Task: estimate the PBEsol on HSE06 geometries result for Na on Al's site in wurtzite AlN [P63mc] (charge +1, spin 3/2, about C3v symmetry, nucleus: Al with 4 N at 1.87 to 1.91 Å, 1.91 Å from the atom with the most spin, mean of 3 alike) (remark: the isotropic part lacks core polarization).
Answer: isotropic component of the aluminum-27 hyperfine interaction -6.27 MHz and b(²⁷Al) = (A$_∥$ − A$_{iso}$)/2 0.32 MHz